HISS run on P on Si's site near the interface of SiO2 on the polar faces of 4H-SiC, 5.8 Å into the 4H-SiC from interface 1, the Si face, (0001), of 4H-SiC against SiO2 (remark: one site in one model; shallow levels aren't counted) finished: thermodynamically stable charge state over the entire 4H-SiC band gap = 1 e